Task: estimate the EAM (force field) result for Co4Fe4PdPt3Ni4 (C2/m).
Answer: compression modulus 181 GPa

Task: estimate the DFT-PBEsol result for CsSr2O6I (R3).
Answer: compression modulus 62 GPa

Task: estimate the MACE-MPA-0 (machine-learned potential) result for Pt2NiAg intermetallic (P4/mmm).
Answer: compression modulus 168 GPa

Task: estimate the DFT-PBEsol result for CaMgP (calcium magnesium phosphide) (I4/mmm).
Answer: compression modulus 59 GPa

Task: estimate the PET-OMat-S (machine-learned potential) result for URh2B2C (Fmmm).
Answer: compression modulus 214 GPa

Task: estimate the PET-OMat-S (machine-learned potential) result for HfIn2 intermetallic (Cmmm).
Answer: compression modulus 81 GPa

Task: estimate the PET-OMAD-S (machine-learned potential) result for Zr3Pt3Al2Ga intermetallic (Amm2).
Answer: compression modulus 153 GPa

Task: estimate the DFT-PBEsol result for Ba4CuAu2 (C2/m).
Answer: compression modulus 22 GPa

Task: estimate the MACE-MPA-0 (machine-learned potential) result for Hf2Au2In intermetallic (P42/mnm).
Answer: compression modulus 133 GPa

Task: estimate the DFT-PBEsol result for Li2PbGeSe4 (I-42m).
Answer: compression modulus 39 GPa

Task: estimate the DFT-PBEsol result for Cd2HgTe3 (cadmium mercury telluride) (Cmc21).
Answer: compression modulus 42 GPa

Task: estimate the DFT-PBEsol result for Sc4Mn4PbSi3 (scandium manganese lead silicide) (I4mm).
Answer: compression modulus 114 GPa

Q: What does DFT-PBEsol give for K2CrOF5 (Cmcm)?
A: The compression modulus is 19 GPa.

Q: What does DFT (r2SCAN) give for Y4SnSbS2 (P2/m)?
A: The compression modulus is 71 GPa.

Task: estimate the DFT-PBEsol result for Hf5PtZn4 intermetallic (P4/mmm).
Answer: compression modulus 138 GPa

Task: estimate the MACE-MPA-0 (machine-learned potential) result for MgPt5Al2 intermetallic (I4/mmm).
Answer: compression modulus 172 GPa

Task: estimate the SevenNet-0 (machine-learned potential) result for SrLaCa2Au4Ga4 (C2/m).
Answer: compression modulus 55 GPa

Q: What does MACE-MPA-0 (machine-learned potential) give for BaPb2SrO4 (barium lead strontium oxide) (Cmmm)?
A: The compression modulus is 80 GPa.

Task: estimate the DFT (LDA) result for Ti2AgAl3 intermetallic (Cmmm).
Answer: compression modulus 127 GPa

Q: What does PET-OMat-S (machine-learned potential) give for SbAs3Ag4Se8 (R-3m)?
A: The compression modulus is 61 GPa.

Task: estimate the N12 result for MgAgInSe2S (Cm).
Answer: compression modulus 50 GPa

Q: What does CHGNet 0.3.0 (machine-learned potential) give for BaMnPtO6 (barium manganese platinum oxide) (P312)?
A: The compression modulus is 69 GPa.

Task: estimate the DFT-PBEsol result for MgSc4PtCu2 intermetallic (R-3m).
Answer: compression modulus 89 GPa

Task: estimate the DFT-PBEsol result for Mg2GaGe (P21/m).
Answer: compression modulus 55 GPa

Task: estimate the DFT-PBEsol result for Rh6Al6Si2Ge (R-3).
Answer: compression modulus 177 GPa

Q: What does DFT (r2SCAN) give for Co2AlSi (cobalt aluminum silicide) (P4/mmm)?
A: The compression modulus is 217 GPa.

Task: estimate the PET-OMat-S (machine-learned potential) result for NbMo2 (I4/mmm).
Answer: compression modulus 226 GPa

Q: What does DFT-PBEsol give for WCr4 (I4/m)?
A: The compression modulus is 285 GPa.

Q: What does DFT (r2SCAN) give for Mg2Cd2SeTe3 (Pm)?
A: The compression modulus is 41 GPa.

Q: What does DFT-PBEsol give for Ir2RhCo3 intermetallic (P3m1)?
A: The compression modulus is 285 GPa.

Task: estimate the DFT-PBEsol result for SrPtZn intermetallic (P-62m).
Answer: compression modulus 72 GPa

Task: estimate the PET-OMat-S (machine-learned potential) result for Mg6STeSe4 (C2/m).
Answer: compression modulus 58 GPa